RPBE on r2SCAN geometries gives Fe migration by the vacancy mechanism in Ta in Im-3m (on Ta's site, paired with a vacancy of Ta) a magnetic moment of Fe in the lowest-energy state of 0 μ_B.

PBEsol on r2SCAN geometries gives a substitutional Fe impurity at the Nb site (Fe(Nb)) in NbSi2 (niobium disilicide) in #180 a Fe site moment, m(Fe) of 0 μ_B.